- Al4PAs2Sb (Pmm2, orthorhombic), +1% (001) biaxial strain: HSE06@PBE calculated band gap 1.4 eV